When MoO2Cl2 adsorbed on a full inhibitor layer of trimethoxy(phenyl)silane (bound by SiPh(OMe)3 + H* → SiC8H11O2* + CH4O; 2.1 per nm²) on a-SiO2 (4.1 OH/nm²) (1.45 nm² supercell) is calculated with transition-state theory on ωB97M-V//r2SCAN+rVV10 (remark: not checked against measurements; one patch of a glass that a learned potential made; the slab has a lower form; with estimated vibrations), the Arrhenius Ea for molecular desorption at 400 °C is 0.78 eV, the log10 of the molecular desorption rate constant in s⁻¹ at 250 °C is 10.4, the log10 of the molecular desorption rate constant in s⁻¹ at 400 °C is 12.1 and the log10 of the molecular desorption rate constant in s⁻¹ at 550 °C is 13.1.